compound; symmetry; case; functional; remark; result; observed
Ruddlesden-Popper Sr2ZrO4; I4/mmm; -; HSE06@PBE; -; calculated band gap Eg 5.13 eV; -
Li4Mn3NiO8; R-3m, No. 166; -; PBEsol; "not the ground state; doubtful"; "DOS within ~0.4 eV of EF 0.293 states/eV per atom; spin polarisation of the electronic states near the Fermi level -91.53 %"; -
Mg2La; Immm, No. 71; -; PBE; -; calculated band gap Eg 0.00 eV; Mg2La (C15, Fd-3m): band gap 0 eV (a metal, no gap)
K2Mn2CoO4; C2/c, No. 15; -; PBE+U; -; largest on-site spin moment 4.490 μ_B; -
diamond-cubic Ge; Fd-3m; -; PET-OMAD-S (machine-learned potential); -; "polycrystalline shear modulus in the Voigt-Reuss-Hill approximation 39.44 GPa; Young's modulus E in the Hill approximation 97.98 GPa; elastic modulus C11 101.7 GPa; elastic modulus C12 44.12 GPa; elastic modulus C44 48.73 GPa; VRH Poisson's ratio 0.242"; shear modulus 54.8 GPa, Young's modulus 131.7 GPa (298 K), C11 124 GPa (diamond, 298 K, ultrasound), C12 48 GPa (diamond), C44 67.1 GPa (diamond structure), Poisson's ratio 0.28
theta-CuGa2; P4/mmm, No. 123; +1.5% uniaxial strain along [110], other dimensions held; LDA; -; "DOS within ~0.2 eV of EF 0.247 states/eV per atom; average vF 11.31 10⁵ m/s; E(ε) − E(0) 1.819 meV per atom; axial stress under uniaxial loading (tensile positive) 2.498 GPa"; -
Zr7NbN8; C2/m, No. 12; -; PBE; -; DOS within ~0.4 eV of EF 0.350 states/eV per atom; -
L11 PtCu; R-3m; +0.5% biaxial strain in the (0001) plane; PBE; -; "average vF 7.116 10⁵ m/s; E(ε) − E(0) 0.707 meV per atom; avg. in-plane stress (+ = tension) 1.780 GPa"; -
WMo3N4; C2/m, No. 12; -; PET-OMAD-S (machine-learned potential); without LO-TO splitting; highest-frequency Γ mode without LO–TO splitting 629 cm^-1; -
SnSiO4; F222, No. 22; -3% biaxial strain in the (001) plane, other dimensions held; PBE+D3(BJ); -; "E(ε) − E(0) 12.54 meV per atom; avg. in-plane stress (+ = tension) -4.007 GPa"; -
TlBiSe2; R-3m, No. 166; +2% biaxial strain in the (0001) plane, other dimensions held; PBEsol; without LO-TO splitting; highest-frequency Γ mode without LO–TO splitting 138 cm^-1; -
PbTiO3; Amm2; on the lattice of BaTiO3; RPBE; -; hole effective mass (harmonic mean over directions) 0.580 mₑ; -
InSbSe3; C2/m, No. 12; -; SevenNet-0 (machine-learned potential); doubtful: it includes the strain energy of another functional's geometry; E_form -0.37 eV/atom; -
HfZrNbN3; I4mm, No. 107; -; r²SCAN; -; DOS within ~0.2 eV of EF 0.340 states/eV per atom; -
MnFe2; P-3m1, No. 164; +1.5% biaxial strain in the (0001) plane; revTPSS; -; "DOS within ~0.2 eV of EF 1.075 states/eV per atom; average vF 3.048 10⁵ m/s; spin polarisation of the electronic states near the Fermi level 51.87 %; largest on-site spin moment 2.133 μ_B"; -
Ti4H5; P-42m, No. 111; -; PBE; -; DOS within ~0.2 eV of EF 0.580 states/eV per atom; -
Co7FeNi8; Fmmm, No. 69; -; LDA; -; net spin moment 1.21 μB per atom; -
NaNbS2; P63/mmc, No. 194; -1.5% biaxial strain in the (10-10) plane; PET-OMAD-S (machine-learned potential); -; softest optical mode frequency at q = 0 (negative if unstable) 56.34 cm^-1; -
HfSi5N8; I-4, No. 82; -; RPBE; doubtful; hole effective mass (harmonic mean over directions) 2.181 mₑ; -
β-Si3N4; -; +1% biaxial strain in the (10-10) plane; PBEsol; -; conduction-band effective mass 0.50 mₑ; Si3N4 (amorphous): electron mass 0.5 m_e (film, approximate value)
Ti2MoAlC2; P63mc, No. 186; at 5 GPa; r²SCAN; -; volume 12.1 Å3/atom; -
Hf4ZnSn; C2/m; +3% biaxial strain in the (001) plane; PBEsol; -; "lattice parameter a 10.95 angstrom; length of lattice vector b 3.755 angstrom; c-axis lattice parameter 6.411 angstrom; ρ 11.89 g/cm³; nearest-neighbor distance averaged over all atoms 2.959 angstrom; shortest Sn nearest-neighbour distance 3.000 angstrom"; -
Sr2SnPbO6; P4mm, No. 99; -; SevenNet-0 (machine-learned potential); without LO-TO splitting; highest-frequency Γ mode without LO–TO splitting 656 cm^-1; -
Mn2PBr; Cm, No. 8; +2% uniaxial strain along [100]; HSEsol; -; largest on-site spin moment 4.176 μ_B; -